{"compound": "Y2Ir4GeSi3", "space_group": "P-4m2", "system": "neutral B interstitial, 30-atom cell", "method": "HISS", "N(E) within ~0.4 eV of E_F [states/eV per atom]": 0.285}
{"compound": "Nb5Se4", "space_group": "I4/m, no. 87", "method": "TASK", "N(E) within ~0.4 eV of E_F [states/eV per atom]": 0.484}